Calculated properties

W8Sb16O47S [P1, #1]
functional: r²SCANh
cell volume per atom: 15 Å3/atom

Pd2MgLi2 [I4/mmm, #139]
functional: DFT-r2SCAN
G: 30 GPa
Young's modulus: 74 GPa